According to LAK on r2SCAN geometries, an In atom (bonded to 6 O; 2.91 Å from the defect) at interstitial H (charge -1; as a hydroxyl; nearest metals Zn at 2.6 Å, In at 2.7 Å, Ga at 2.8 Å, In at 2.9 Å and In at 2.9 Å) in In-Ga-Zn oxide (amorphous, 5:1:6 metal atomic ratio) (remark: such values missed their lab check, which had only other elements; a learned potential made the glass; it may ionize in a larger cell; metals trap two of the electrons, and in HSE06 such forms are almost never as stable as charge +1) has a ¹¹⁵In C_Q of 194 MHz.